DFT results

- Zn<sub>2</sub>GaO<sub>2</sub>N [No. 36], hydrogen interstitial defect: r2SCAN with HSE06 band edges donor level (1+/0) above E<sub>v</sub> 2.61 eV, donor level (1+/0) below E<sub>c</sub> 0.03 eV
- MgO (magnesium oxide), pair made of sodium substituting for magnesium and lithium substituting for magnesium: DFT-r2SCAN complex binding energy (positive if bound) for Li<sub>Mg</sub><sup>1-</sup> + Na<sub>Mg</sub><sup>1-</sup> → (Li<sub>Mg</sub>–Na<sub>Mg</sub>)<sup>2-</sup> -0.47 eV
- InGaZnO<sub>4</sub> (IGZO) [No. 10], pair made of a fluorine interstitial defect and tin substituting for gallium, an ordered alloy: PBE0 (remark: F_i can rearrange into a lower defect) complex binding energy (positive if bound) for Sn<sub>Ga</sub><sup>1+</sup> + F<sub>i</sub><sup>0</sup> → (Sn<sub>Ga</sub>–F<sub>i</sub>)<sup>1+</sup> 0.58 eV, complex binding energy (positive if bound) for Sn<sub>Ga</sub><sup>1+</sup> + F<sub>i</sub><sup>1-</sup> → (Sn<sub>Ga</sub>–F<sub>i</sub>)<sup>0</sup> 0.88 eV
- Hg<sub>2</sub>BeTe<sub>3</sub> [No. 36], native tellurium interstitial: r2SCAN+rVV10 with HSE06 band edges double donor level (2+/1+) above E<sub>v</sub> 0.05 eV, double donor level (2+/1+) below E<sub>c</sub> 1.17 eV, donor level (1+/0) above E<sub>v</sub> 0.16 eV, donor level (1+/0) below E<sub>c</sub> 1.06 eV